Computed values

When bis(ethylcyclopentadienyl)ruthenium adsorbed on a full inhibitor layer of (dimethylamino)trimethylsilane (bound by SiMe3(NMe2) → SiC3H9* + C2H6N*; 1.2 per nm²) on 0.50 ML O/W(110) in the (2×1) phase (3-fold hollow sites) (1.70 nm² surface unit cell) is calculated with r2SCAN+rVV10 (remark: not checked against measurements), the molecular adsorption energy (negative if bound) is -1.09 eV.